First-principles data

Within r²SCAN+U, Y2Ni2O7 in Fd-3m is found to have an energy above the ground-state hull of 66 meV/atom and a ρ of 5.73 g cm⁻³.
Within r2SCAN, MgSO4 in Pnma, No. 62 is found to have a calculated Eg of 6.64 eV.
Within r²SCAN and r²SCAN+rVV10, ordered AgIn0.5Ga0.5Te2 in I-4, No. 82 is found to have an ε(0) of 12.1.
Within r2SCAN, PtCuSr3O6 in C2/c, No. 15 (600 K) is found to have a median heat-carrier MFP of 14 nm, a median group velocity vg of the heat carriers of 2.7 km s⁻¹ and a κ-weighted median phonon relaxation time of 4.6 ps.
Sr2Ge in Fm-3m was studied in r2SCAN, where its average vibrational frequency of the strontium atoms equals 96 cm-1 and its average vibrational frequency of the germanium atoms equals 115 cm-1.
Within r²SCAN+SOC, conduction electrons in ZnCa5O6 in C2/m, No. 12 is found to have a peak thermoelectric power factor per relaxation time at 300 K for a thermopower magnitude of 100 μV/K or more of 2.7 ×10¹⁰ W/(m K² s), a peak thermoelectric power factor per relaxation time at 600 K for a thermopower magnitude of 100 μV/K or more of 7.4 ×10¹⁰ W/(m K² s) and a peak thermoelectric power factor per relaxation time at 900 K for a thermopower magnitude of 100 μV/K or more of 29 ×10¹⁰ W/(m K² s).
Within r²SCAN+U and PBEsol+U, Mo2TiBa3O9 in C2, No. 5 is found to have a stiffness coefficient c44 of 100 GPa, a stiffness coefficient c55 of 106 GPa, a stiffness coefficient c66 of 97.4 GPa, a stiffness coefficient c15 of 12.1 GPa, a stiffness coefficient c25 of -3.5 GPa and a stiffness coefficient c35 of 4.4 GPa.
Within r2SCAN, Na2Se2O7 in P-1 is found to have a specific heat at constant volume at 298 K of 0.653 J g⁻¹ K⁻¹.